Computed values

Within r2SCAN, one impact of a neutral 25 eV C atom on bare monoclinic HfO2(-111) (incident along the normal, aimed at a point 0.1 Å from the highest Hf atom, on a line that passes 1.69 Å from O at the top and 0.10 Å from Hf 0.9 Å below the top, slab at 0 K, at the moment of the greatest force on the projectile) (remark: not checked against measurements; one trajectory, not a mean) is found to have a potential energy referenced to the undisturbed surface and a distant projectile of 22.13 eV. A Ga-on-Si substitution next to a P-on-Si substitution in α-quartz SiO2 (charge +1, spin 1/2, about C1 symmetry, nucleus: Si with 4 O at 1.60 to 1.64 Å, 3.87 Å from the atom with the most spin) was studied in r2SCAN on HSE06 geometries (remark: HSE06, which gave the structure, may spread the hole too far; the isotropic part lacks core polarization), where its Fermi-contact hyperfine coupling a for silicon-29 equals 6.20 MHz and its axial spin-dipolar term b of the ²⁹Si A-tensor (A∥ = a_iso + 2b) equals -0.47 MHz. polar orthorhombic (Pca21) ZrO2 with Al on 12.5% of the cation sites and compensating vacancies on 3.12% of the O sites ((111) film, in-plane biaxial strain +2%, a single quasi-random Zr28Al4O62 configuration, best (lowest) unconstrained path found for reversing P in 32 f.u.) was studied in r2SCAN (remark: not checked against measurements; the polar phase is strongly distorted), where its switching barrier Eb equals 70.3 meV per formula unit. Within r2SCAN, a B-on-Mg substitution next to a B-on-Mg substitution in MgO in Fm-3m, no. 225 (q = +2) is found to have a mean Bader charge on 2 O atoms at 1.5 Å from the defect centre of -1.64 e, a mean Bader charge on 2 O atoms at 2.3 Å from the defect centre of -1.66 e, a mean Bader charge on 2 Mg atoms at 2.5 Å from the defect centre of 1.68 e, a mean Bader charge on 2 Mg atoms at 2.6 Å from the defect centre of 1.67 e, a mean Bader charge on 2 O atoms at 3.1 Å from the defect centre of -1.67 e and a mean Bader charge on 2 Mg atoms at 3.5 Å from the defect centre of 1.66 e. Within r2SCAN+rVV10//rev-vdW-DF2, O3_ad on the iridium (111) facet already bearing Cp ligands at a surface density of 1.9 nm⁻² (slab area 1.61 × 10⁻¹⁴ cm² per cell) (remark: the same calculation in rev-vdW-DF2 missed its lab check on clean surfaces; includes a transfer of charge that depends on the cell, and is probably overstated; an adsorbed state may be short-lived; only a state on top of the layer, and a chemisorbed one may have been missed; it may split as it lands; the layer has a lower arrangement that the search missed) is found to have an E_ads (negative if bound) of -0.99 eV. the reaction CHCHCC* → CHCC* + CH* on Si/Ti-terminated Ti5Si3(0001) was studied in harmonic transition-state theory on optB88-vdW//rev-vdW-DF2 (remark: the same calculation in rev-vdW-DF2 missed its lab check on barriers; the program warned about an electronic state; a much lower path may exist), where its log10 of the forward rate constant in s⁻¹ at 200 °C equals -3.9, its log10 of the forward rate constant in s⁻¹ at 300 °C equals -0.9, its log10 of the forward rate constant in s⁻¹ at 400 °C equals 1.2 and its base-10 logarithm of the per-site reverse rate constant in s⁻¹ at 300 °C and unit coverages equals -8.4. Within HSE06, a Li-on-Ga substitution next to interstitial Li in β-Ga2O3 in C2/m, no. 12 (charge 0, spin 1/2, on the Ga site with 4 O at a mean 1.84 Å, about C1 symmetry, nucleus: O with 3 Ga at 1.85 to 1.99 Å, 2.5 Å from the atom with the most spin) (remark: a lower, rearranged state exists) is found to have a p contribution to the site's PAW-sphere spin magnetisation of 0.119 electrons. Rh on Zn's site in zinc-blende ZnS in F-43m was studied in HSE06, where its zero-phonon line for hole capture in charge state -1 equals 2.34 eV, its E_rel (h⁺ capture at q = -1) equals 0.44 eV, its avg. phonon energy (h⁺ capture at q = -1) equals 23 meV, its Huang–Rhys factor S (lower bound, hole capture, q = -1) equals 19.0, its classical hole capture barrier (q = -1) equals 2.06 eV and its PL peak position for radiative hole capture by the -1 charge state equals 1.90 eV. The ligand transfer O* + BBr3 → O-BBr2* + Br*, which hands Br to a top Zr atom (originally bonded to 6 O) on pristine monoclinic ZrO2(-111) (periodic surface cell, 1.33 nm² in area) was studied in HSE06-D3(BJ)//r2SCAN+rVV10 (remark: not checked against measurements; the ligand ends on another atom), where its ΔE_rxn (separated reactants → product) equals -3.61 eV. Within finite-field PBEsol, those unreacted Si-H bonds that were held in place (8 per cell) around the step Cl* + H* → HCl(g) (at two bonded surface atoms (Si-Cl and Si-H)) on Si(110) with adsorbed H covering the rest of the surface (computational cell 1.3 nm² in area) (remark: not checked against measurements; each bond is taken as a local mode) is found to have a total infrared stretching intensity before the reaction step, polarised perpendicular to the surface of 53 km/mol. Within r2SCAN, an O atom (bonded to 1 In and 2 Zn; 3.62 Å from the defect) at an O vacancy with one H 3.1 Å away (charge -1; as H on metal; the missing O was bonded to 1 In, 1 Ga and 2 Zn; the metals nearest to the vacant site are In at 1.7 Å, In at 2.1 Å, Zn at 2.2 Å, Ga at 2.7 Å and Zn at 3.2 Å) in amorphous In-Ga-Zn oxide (In:Ga:Zn = 1:1:2) (remark: not checked against measurements; a learned potential made the glass; metals trap two of the electrons, and in HSE06 such forms are almost never as stable as charge +1; includes a lasting rearrangement of the glass; without the cell's charged background, about 0.2 eV higher per unit of positive charge; with the core hole its sign may differ) is found to have a ΔEB(O 1s, initial state) with respect to the pristine-film O average of -0.71 eV and an initial-state oxygen 1s core-electron binding energy minus that of the same atom without the defect of -0.04 eV. Within RPBE//r2SCAN+rVV10, the reaction O-H* + TiCp2Cl2 → O-Ti(C5H5)2Cl* + HCl (first ligand exchange) on hydroxylated anatase TiO2(001) with 4.7×10¹⁴ cm⁻² terminal OH groups (slab model with a 1.28 nm² lateral cell) (remark: not checked against measurements) is found to have a binding energy before reaction (negative if bound) of -0.06 eV, an energy of reaction between isolated reactants and isolated products of 0.71 eV, a reaction energy from separated reactants to adsorbed products, before desorption of 0.92 eV and a desorption energy of the gaseous product of -0.21 eV. Within rev-vdW-DF2, the dissociation of adsorbed Rh(CH2CHCH2)3 into adsorbed Rh(CH2CHCH2)2(CH2CHCH) and H on CH2CHCH2-precovered Rh(111) (1.9 CH2CHCH2 per nm²) (slab area 1.57 × 10⁻¹⁴ cm² per cell) (remark: the barrier may be far too high, as the path may not begin at the reactant's lowest pose) is found to have a C–H distance in the transition state, breaking bond of 1.54 angstrom, a ν_imag of the transition state (magnitude, slab frozen) of 791 1/cm, a net adsorbate charge at the transition state from Bader analysis of -0.21 e and a zero-point energy correction to the forward activation energy of -0.11 eV. the aqueous cleavage of the In-O bond of In(OH)2(H2O)-OIn(OH)2(H2O) (a cluster model of In2O3) by HF with H3O⁺ (3 further explicit waters, etchant at 1 mol/L, its parts already together, a path on which the metal first binds the new group) was studied in ωB97M-V/SMD//B3LYP-D4 (remark: this method missed its lab check; includes the metal's uptake of water; the metal may hold too few waters; forms with a further bridge, which can be much lower, were left out), where its ΔG‡(TS1) vs. separated reactants (In–F formation, 25 °C) equals -111.3 kJ mol⁻¹, its Gibbs free energy of TS2 (2 H transfers) relative to the separated reactants at 25 °C equals -102.8 kJ mol⁻¹, its Gibbs free energy of the second intermediate (bond intact, new non-water ligand on the metal) relative to the separated reactants at 25 °C equals -110.3 kJ mol⁻¹, its Gibbs free energy of TS3 (In-O bond cleavage) relative to the separated reactants at 25 °C equals -107.8 kJ mol⁻¹ and its product-complex free energy at 25 °C, referenced to the free reactants equals -127.0 kJ mol⁻¹. Within r2SCAN, Mn on Sr's site in Aurivillius-phase SrBi2Ta2O9 in Cmc21 is found to have a shortest Mn–O bond length, q = +4 of 1.61 angstrom, a Mn displacement from the ideal lattice site, charge state +4 of 1.00 angstrom, a shortest Mn–O bond length, q = +3 of 1.67 angstrom, a Mn displacement from the ideal lattice site, charge state +3 of 0.98 angstrom, a shortest Mn–O bond length, q = +2 of 1.79 angstrom and a Mn displacement from the ideal lattice site, charge state +2 of 1.19 angstrom. Within HSE06, a Tc-on-Al substitution in 2H-AlN (charge -2, spin 2, about Cs symmetry, nucleus: Al with 4 N at 1.81 to 1.92 Å, 3.27 Å from the atom with the most spin, mean of 2 alike) (remark: the isotropic part lacks core polarization) is found to have an isotropic component of the aluminum-27 hyperfine interaction of 3.10 MHz and a b(²⁷Al) = (A∥ − A_iso)/2 of -0.38 MHz. Within HSE06, an O-on-C substitution next to a Si vacancy in 3C-SiC in F-43m, no. 216 (charge-state-specific ground-state geometry) (remark: not checked against measurements) is found to have a lowest of the three principal elastic dipole components, charge -1, Fermi level pinned to the VBM (positive = lattice dilation) of -6.0 eV, a second-largest principal value of the elastic dipole tensor Pij at q = -1 with the Fermi level at the valence band edge (positive sign for expansion) of 0.6 eV and a P_max(q = -1, EF = E_VBM), largest eigenvalue of the elastic dipole tensor (positive = expansion) of 3.2 eV. Within r2SCAN+rVV10 on rescaled r2SCAN geometries, O at a vacancy trap on the Mo sublattice of Mo2C in Pbcn, no. 60 (remark: not checked against measurements; the lowest interstitial has a host atom off its site, which may take a high barrier to reach; in the undisturbed crystal it would dissolve less, bind to vacancies more strongly and perhaps move faster; a lower form may have been missed) is found to have a log₁₀ cv for 50% O trapping at 100 °C (cv in vacancies per host atom) of -17.0, a log₁₀ cv for 50% O trapping at 400 °C (cv in vacancies per host atom) of -9.5 and a log₁₀ cv for 50% O trapping at 800 °C (cv in vacancies per host atom) of -6.0. a Ge vacancy near the interface of SiO2 on Si0.5Ge0.5(001) strained to Si (9.1 Å into the Si0.5Ge0.5 from interface 2, at a site bonded to 2 Ge + 2 Si, Fermi level at the VBM of Si0.5Ge0.5, against Ge) was studied in r2SCAN (remark: one site in one model; not checked against measurements), where its formation energy (q = +1) equals 3.72 eV, its formation energy (q = 0) equals 3.28 eV, its formation energy (q = -3) equals 4.33 eV and its formation energy (q = -4) equals 5.38 eV. Within ωB97M-V//ωB97X-D3(BJ), the gas-phase abstraction Ti(CH3)2Cp2 + NH2 → Ti(CH2)(CH3)Cp2 + NH3 (remark: this method missed its lab check on transition metals' reaction enthalpies) is found to have a ΔHr(T = 298 K) of -42.5 kJ mol⁻¹, a ΔG of reaction at 100 °C and 1 bar of -44.7 kJ mol⁻¹, a ΔG of reaction at 200 °C and 1 bar of -45.3 kJ mol⁻¹, a ΔG of reaction at 300 °C and 1 bar of -46.0 kJ mol⁻¹ and a ΔG of reaction at 400 °C and 1 bar of -46.6 kJ mol⁻¹. An Al-on-Hf substitution next to an Y-on-Zr substitution in ordered Hf0.5Zr0.5O2 in Pc, no. 7 (polar orthorhombic phase, Hf and Zr in alternate (001) planes, charge -1, spin 1/2, about C1 symmetry, nucleus: Hf with 7 O at 2.02 to 2.37 Å, 2.37 Å from the atom with the most spin) was studied in PBEsol on HSE06 geometries (remark: this charge is never the stable one; the isotropic part lacks core polarization), where its isotropic hyperfine coupling constant of ¹⁷⁷Hf equals -11.1 MHz and its axial part (A∥ − A_iso)/2 of the ¹⁷⁷Hf hyperfine tensor equals -0.30 MHz. An N atom (bonded to C and Mo, and to Mo of the surface; one of 2 alike) of intact adsorbed Mo(NtBu)2(NMe2)2 on clean Mo(110) surface (0.65 nm⁻² coverage) was studied in PBEsol ΔSCF on r2SCAN+rVV10 geometries (remark: its lab check passed, but had no case like this; at best metastable, as a reacted form is lower), where its N 1s BE (vs. EF, one-point calibration to experiment) equals 397.05 eV. Within B3LYP-D4/C-PCM, the first transition state encountered when aqueous F⁻ breaks the Sn-O bond of Sn(OH)3-OSn(OH)3 (a cluster representing SnO2) (4 further explicit waters, etchant at 1 mol/L, a path on which the metal first binds the new group; at this point: Sn-F forms) is found to have a tin–oxygen separation along the bond to the leaving group of 2.157 angstrom, an imaginary frequency magnitude of 82 1/cm, an incipient Sn–F bond length of 3.027 angstrom and a ∠(incoming group···central atom–leaving group) of 74 °. A Zn atom (bonded to 4 O; 3.67 Å from the defect) at an O vacancy with one H 3.9 Å away (charge -1; as H on metal; the missing O was bonded to 4 Zn; the metals nearest to the vacant site are Zn at 1.6 Å, Zn at 1.8 Å, Zn at 1.9 Å, Zn at 2.1 Å and Zn at 2.9 Å) in amorphous GaZnO_x (Ga/Zn = 1/2) was studied in r2SCAN (remark: not checked against measurements; a learned potential made the glass; it may ionize in a larger cell; metals trap two of the electrons, and in HSE06 such forms are almost never as stable as charge +1; without the cell's charged background, about 0.2 eV higher per unit of positive charge; with the core hole its sign may differ), where its ΔEB(Zn 1s, initial state) with respect to the pristine-film Zn average equals -0.11 eV and its initial-state zinc 1s core-electron binding energy minus that of the same atom without the defect equals -0.28 eV.